Calculated properties

| formula | symmetry | functional | remark | energy of mixing from SrNa2S2 and SrNa2Se2 in the P-3m1 structure [meV/atom] |
|---|---|---|---|---|
| Sr2Na4SeS3 | Cm, monoclinic | hybrid DFT (HSE06) | doubtful: it includes the strain energy of another functional's geometry | 4.671 |